Computed values

formula & space group & case & method & adsorption energy of H by a learned potential, on a structure that it relaxed and DFT didn't [eV] \\
\hline
ScFe2BC & Cmcm & (112) surface, slab: large & learned potential, on a structure that it relaxed and DFT didn't & -0.78 \\